{"compound": "SiCl₂I bound to the Si-terminated (210) face of HfSi (unit cell with b < c < a)", "method": "optB88-vdW//rev-vdW-DF2", "remark": "the same calculation in rev-vdW-DF2 missed its lab check", "formation energy (against HCl(g), SiH4(g), HI(g) and H2(g)) [eV]": -4.56}
{"compound": "CH2CNHCH2 adsorbed on Co/Si-terminated CoSi(100)", "method": "rev-vdW-DF2", "remark": "this method missed its lab check", "formation energy (against CH4(g), NH3(g) and H2(g)) [eV]": 3.09}
{"compound": "oxygen vacancy near the a-HfO₂/a-Al₂O₃ interface", "system": "at a depth of 1.7 Å in amorphous HfO₂ from interface 2, with 1 Al and 2 Hf nearest neighbors, E_F = E_VBM of a-HfO₂, relative to molecular O₂", "method": "r²SCAN", "remark": "one site in one model; not converged with the cell's size; not checked against measurements", "formation energy (charge -1) [eV]": 10.92}
{"compound": "SiCl3 adsorbed on Sc/Si-terminated ScSi(010) (axes c < a < b)", "method": "optB88-vdW//rev-vdW-DF2", "remark": "the same calculation in rev-vdW-DF2 missed its lab check; the program warned about an electronic state; some starts fell apart, so it may be short-lived", "formation energy (against HCl(g), SiH4(g) and H2(g)) [eV]": -4.90}
{"compound": "CH₃C on Si-terminated h-MoSi₂(101̄1)", "method": "r2SCAN+rVV10//rev-vdW-DF2", "remark": "the same calculation in rev-vdW-DF2 missed its lab check", "formation energy (against CH4(g) and H2(g)) [eV]": 1.74}
{"compound": "Al(CH₃)F adsorbed on the Al/Ir termination of IrAl(110)", "method": "RPBE//rev-vdW-DF2", "remark": "the same calculation in rev-vdW-DF2 missed its lab check", "formation energy (against Al(s), CH4(g), HF(g) and H2(g)) [eV]": -2.14}
{"compound": "one added water molecule (whole or as two hydroxyls) in amorphous In-Zn oxide (In:Zn = 1:3)", "system": "at a site beside a void where it rests at charge 0 as two hydroxyls, with O bonded to Zn at 1.95 Å, In at 2.12 Å, and O bonded to Zn at 1.94 Å, Zn at 2.03 Å, In at 2.24 Å, Fermi level at the conduction band minimum, against water vapour", "method": "DD-PBE0", "remark": "a learned potential made the glass; not checked against measurements, and a related check on crystals missed; without dispersion; one site in one model", "formation energy (charge 0) [eV]": -0.56}
{"compound": "CH₂CN on the Si-terminated (101̄2) surface of TaSi₂", "method": "r2SCAN+rVV10//rev-vdW-DF2", "remark": "the same calculation in rev-vdW-DF2 missed its lab check", "formation energy (against CH4(g), NH3(g) and H2(g)) [eV]": 2.81}
{"compound": "interstitial hydrogen close to the interface of o-Hf₀.₅Zr₀.₅O₂(100) with amorphous SiO₂", "system": "2.7 Å into the amorphous SiO2 from interface 2, bonded to 1 O at charge +1, bonded to 1 Si + 1 Zr at charge -1, Fermi level at the VBM of orthorhombic Hf0.5Zr0.5O2, against H2 molecules", "method": "r²SCAN", "remark": "one site in one model; not checked against measurements", "formation energy (charge +1) [eV]": -3.43, "formation energy (charge 0) [eV]": 2.24}
{"compound": "TaHBr4 adsorbed on Al-terminated Al3Ta(110)", "method": "rev-vdW-DF2", "remark": "this method missed its lab check", "formation energy (against Ta(s), HBr(g) and H2(g)) [eV]": -5.70}
{"compound": "peroxo defect of charge +2 arising from hole self-trapping in noncrystalline In-Zn oxide (In:Zn molar ratio 1:2)", "system": "on atoms within a few Å of an O site at the top of the valence band, originally bonded to Zn at 1.93 Å, Zn at 1.97 Å, Zn at 2.00 Å, Zn at 2.03 Å, Fermi level at the conduction band minimum, against the perfect film", "method": "HSE06 (relaxed in HSE06)", "remark": "a learned potential made the glass; not checked against measurements, and a related check on crystals missed; one site in one model", "formation energy (charge +2) [eV]": 3.36}
{"compound": "CCHC adsorbed on Ru(10-11)", "method": "rev-vdW-DF2", "remark": "this method missed its lab check", "formation energy (against CH4(g) and H2(g)) [eV]": 2.81}
{"compound": "Cl on O's site in amorphous InGaZnO4 of low density (4.75 g/cm³)", "system": "at an O site originally bonded to Ga at 1.88 Å, In at 2.10 Å, In at 2.22 Å, Zn at 2.48 Å, Fermi level at the conduction band minimum, against ½Cl2 and ½O2", "method": "r²SCAN", "remark": "a learned potential made the glass; not checked against measurements; one site in one model; may include the glass's own relaxation; in a larger cell the conduction band may take its electrons; includes a lasting rearrangement of the glass", "formation energy (charge -1) [eV]": 2.11}
{"compound": "Ta(HI)NI adsorbed on N-terminated ε-TaN(10-11)", "method": "RPBE//rev-vdW-DF2", "remark": "the same calculation in rev-vdW-DF2 missed its lab check; some starts fell apart, so it may be short-lived", "formation energy (against Ta(s), HI(g), NH3(g) and H2(g)) [eV]": -2.60}
{"compound": "MoO2(NH2)Br adsorbed on Mo/N-terminated β-Mo2N(001)", "method": "RPBE//rev-vdW-DF2", "remark": "the same calculation in rev-vdW-DF2 missed its lab check", "formation energy (against Mo(s), HBr(g), NH3(g), H2O(g) and H2(g)) [eV]": -3.88}
{"compound": "cyclo[CCH(O)CH₂CH₂CCHCH₂CH](ads) on Rh(211)", "method": "r2SCAN+rVV10//rev-vdW-DF2", "remark": "the same calculation in rev-vdW-DF2 missed its lab check; the slab's lower magnetic state isn't used", "formation energy (against H2O(g), CH4(g) and H2(g)) [eV]": 7.59}
{"compound": "CFC(O)O adsorbed on the Cu(111) surface", "method": "r2SCAN+rVV10//rev-vdW-DF2", "remark": "the same calculation in rev-vdW-DF2 missed its lab check", "formation energy (against H2O(g), CH4(g), HF(g) and H2(g)) [eV]": 5.40}
{"compound": "Co(CH2CCH2)(CO)3 adsorbed on Co(0001)", "method": "optB88-vdW//rev-vdW-DF2", "remark": "the same calculation in rev-vdW-DF2 missed its lab check", "formation energy (against Co(s), CH4(g), H2O(g) and H2(g)) [eV]": 6.63}
{"compound": "cyclo[CH(SiH)CHCHCHCH] on Si-terminated C54 TiSi₂(111)", "method": "rev-vdW-DF2", "remark": "this method missed its lab check", "formation energy (against SiH4(g), CH4(g) and H2(g)) [eV]": 5.24}
{"compound": "CNH on the Si-terminated (110) surface of Mo₅Si₃", "method": "RPBE//rev-vdW-DF2", "remark": "the same calculation in rev-vdW-DF2 missed its lab check", "formation energy (against CH4(g), NH3(g) and H2(g)) [eV]": 2.43}
{"compound": "Al(N(CH₃)₂)Br adspecies on (110)-oriented, aluminum-terminated Al₃Ti", "method": "r2SCAN+rVV10//rev-vdW-DF2", "remark": "the same calculation in rev-vdW-DF2 missed its lab check", "formation energy (against Al(s), HBr(g), CH4(g), NH3(g) and H2(g)) [eV]": -1.33}
{"compound": "MeCp adsorbed on Si-terminated PtSi(011) (axes b < a < c)", "method": "rev-vdW-DF2", "remark": "this method missed its lab check", "formation energy (against CH4(g) and H2(g)) [eV]": 5.10}
{"compound": "near-interfacial H_i defect in an a-Al₂O₃/a-InGaZnO₄ stack", "system": "site in a-Al₂O₃ at 5.2 Å from interface no. 2, bound to 1 O in the +1 state and to 3 Al in the -1 state, Fermi energy at the a-InGaZnO₄ valence band edge, vs. H₂ molecules", "method": "HSE", "remark": "one site in one model; not checked against measurements", "formation energy (charge +1) [eV]": -3.10, "formation energy (charge 0) [eV]": 2.52}
{"compound": "W(CH₃)₂(CH) adsorbed on the W(110) surface", "method": "RPBE//rev-vdW-DF2", "remark": "the same calculation in rev-vdW-DF2 missed its lab check", "formation energy (against W(s), CH4(g) and H2(g)) [eV]": 2.26}